First-principles data

* amorphous gallium-zinc oxide (1:1 Ga:Zn), O atom (bonded to 1 Ga and 3 Zn; 2.52 Å from the defect) at an O vacancy holding one H (charge +1; as H on metal; the missing O was bonded to 2 Ga and 2 Zn; nearest metals Ga at 1.8 Å, Ga at 2.1 Å, Zn at 2.4 Å, Zn at 2.4 Å and Zn at 3.5 Å): LAK on r2SCAN geometries (remark: such values missed their lab check; a learned potential made the glass) oxygen-17 quadrupolar coupling C_Q -3.44 MHz